GGA-PBE predicts that B2NP [R3m] has a K0 of 207 GPa.

GGA-PBE gives ScAlAs2 [R3m] a cell volume per atom of 26.1 Å³/atom.